First-principles data

Q: What does DFT-r2SCAN give for U2O3(PO4)2 (I4/mmm)?
A: The density is 4.27 g/cm³, the energy above competing phases is -69 meV/atom and the cohesive energy is 6.10 eV/atom.

Task: estimate the DFT-r2SCAN result for Ti3MnN (#221).
Answer: density 5.07 g/cm³, energy above competing phases 37 meV/atom, cohesive energy 5.30 eV/atom and states at Fermi level 0.52 per eV per atom

Q: What does DFT-PBE give for B2 HfPd?
A: The density is 12.81 g/cm³, the energy above competing phases is 61 meV/atom, the cohesive energy is 5.66 eV/atom and the states at Fermi level is 0.91 per eV per atom.

Q: What does DFT-r2SCAN give for Sr2BiRhO6 (#14)?
A: The density is 7.18 g/cm³ and the cohesive energy is 4.73 eV/atom.

Q: What does DFT-r2SCAN give for Ra2AcSbO6 (#148)?
A: The density is 8.58 g/cm³, the energy above competing phases is -70 meV/atom and the cohesive energy is 5.34 eV/atom.

Q: What does r²SCAN+D4 give for S2O3Cl4 (#2) (no spin)?
A: The density is 2.10 g/cm³.

Q: What does DFT-r2SCAN give for BaNb2V2O11 (R-3m)?
A: The density is 3.96 g/cm³, the energy above competing phases is -19 meV/atom and the cohesive energy is 6.35 eV/atom.

Q: What does DFT-PBEsol give for Li2CoS2 (I212121)?
A: The density is 2.86 g/cm³.

Task: estimate the DFT-r2SCAN result for La9Hg3N4 (#123) (no spin).
Answer: density 7.88 g/cm³, cohesive energy 4.41 eV/atom and states at Fermi level 0.70 per eV per atom

Q: What does r²SCAN+rVV10 give for Rb3CuAu2Bi2 (#12)?
A: The density is 7.28 g/cm³ and the cohesive energy is 2.74 eV/atom.

Task: estimate the DFT-PBE result for Zr2ZnGa7 (Immm).
Answer: density 6.83 g/cm³, energy above competing phases 19 meV/atom, cohesive energy 3.56 eV/atom and states at Fermi level 0.31 per eV per atom

Task: estimate the r²SCAN+rVV10 result for ordered K0.2Li0.8Br (#9).
Answer: density 2.80 g/cm³ and cohesive energy 3.21 eV/atom